Sr2Ga2O5 (Pbca), (100) surface / the study of adsorption in HSE06+D4 (starting from r2SCAN's structures) / ΔE_F* (HSE06+D4) 0.489 eV
BaCa(O2)2 (P-1), (110) surface, slab: large / the study of adsorption in HSE06+D4 (starting from r2SCAN's structures) / ΔE_F* (HSE06+D4) 0.295 eV